Computed values

Compound & Symmetry & Method & Result \\
\hline
MnFe$_{6}$Ge$_{6}$ & Immm & r²SCAN + spin-orbit coupling & Mn orbital moment for magnetization along the b axis 0.024 μB; manganese orbital moment m$_{orb}$ for S ∥ c 0.022 μB \\
FeRuP & P4/nmm & r²SCAN + spin-orbit coupling & iron orbital moment m$_{orb}$ for S ∥ c 0.040 μB; ruthenium orbital moment m$_{orb}$ for S ∥ c 0.013 μB; phosphorus orbital moment m$_{orb}$ for S ∥ c -0.002 μB; Fe orbital moment for magnetization along the a axis 0.037 μB; Ru orbital moment for magnetization along the a axis 0.019 μB; P orbital moment for magnetization along the a axis 0.001 μB \\
RuPd$_{7}$ & Fm$\bar{3}$m & r²SCAN + spin-orbit coupling & ruthenium orbital moment m$_{orb}$ for S ∥ c 0.131 μB; Ru orbital moment for magnetization along the a axis 0.114 μB \\
CoRh$_{5}$Ir$_{2}$ & I4/mmm & r²SCAN + spin-orbit coupling & orbital magnetic moment of cobalt with spins along [0 1 −0.01] 0.071 μB; orbital magnetic moment of iridium with spins along [0 1 −0.01] 0.011 μB \\
ZrMo$_{2}$Fe$_{9}$ & R$\bar{3}$m & r²SCAN + spin-orbit coupling & zirconium orbital moment m$_{orb}$ for S ∥ c -0.019 μB; molybdenum orbital moment m$_{orb}$ for S ∥ c 0.008 μB; Zr orbital moment for magnetization along the a axis -0.015 μB; Mo orbital moment for magnetization along the a axis 0.012 μB \\
Cu4FeSe4 & I-42m & r²SCAN + spin-orbit coupling & iron orbital moment m$_{orb}$ for S ∥ c 0.060 μB; Fe orbital moment for magnetization along the a axis 0.055 μB \\
Sc$_{3}$CrC$_{4}$ & Immm & r²SCAN + spin-orbit coupling & orbital magnetic moment of chromium with spins along [1 0 0.01] -0.014 μB; Cr orbital moment for magnetization along the b axis -0.013 μB \\
V2MoSiO6 & P1 & r²SCAN + spin-orbit coupling & orbital magnetic moment of molybdenum with spins along [1 −0.70 0.03] -0.048 μB; orbital magnetic moment of molybdenum with spins along [0.76 1 −0.41] -0.045 μB \\
CoNiIr$_{2}$ & Cm & r²SCAN + spin-orbit coupling & orbital magnetic moment of cobalt with spins along [1 0 0.84] 0.064 μB; orbital magnetic moment of nickel with spins along [1 0 0.84] 0.016 μB; orbital magnetic moment of cobalt with spins along [−0.13 0 1] 0.097 μB; orbital magnetic moment of nickel with spins along [−0.13 0 1] 0.023 μB \\
RaMn$_{2}$P$_{2}$ & I4/mmm & r²SCAN + spin-orbit coupling & manganese orbital moment m$_{orb}$ for S ∥ c 0.006 μB; Mn orbital moment for magnetization along the a axis 0.007 μB \\
FeBO$_{3}$ & P6$_{3}$/mmc & r²SCAN + spin-orbit coupling & Fe orbital moment for magnetization along the a axis 0.013 μB; Fe orbital moment for magnetization along [120] 0.014 μB \\
Cr2AsTe6 & P-31m & r²SCAN + spin-orbit coupling & chromium orbital moment m$_{orb}$ for S ∥ c 0.013 μB; tellurium orbital moment m$_{orb}$ for S ∥ c 0.034 μB; Cr orbital moment for magnetization along [1 $\bar{1}$ 0] 0.003 μB; Te orbital moment for magnetization along [1 $\bar{1}$ 0] 0.022 μB \\
FeScF6 & Fm-3m & r²SCAN + spin-orbit coupling & Fe orbital moment for magnetization along [1 1 $\bar{1}$] 0.010 μB; Fe orbital moment for magnetization along [1 $\bar{1}$ 0] 0.010 μB \\
VOBr & Pmmn & r²SCAN + spin-orbit coupling & orbital magnetic moment of vanadium with spins along [1 0.95 0] -0.026 μB; orbital magnetic moment of vanadium with spins along [1 −0.87 0] -0.026 μB \\
V$_{5}$MnRu$_{6}$ & Cmmm & r²SCAN + spin-orbit coupling & Mn orbital moment for magnetization along the a axis 0.019 μB; Mn orbital moment for magnetization along the b axis 0.018 μB \\
Ti$_{5}$Co$_{6}$In & Cmmm & r²SCAN + spin-orbit coupling & indium orbital moment m$_{orb}$ for S ∥ c 0.003 μB; In orbital moment for magnetization along the a axis 0.002 μB \\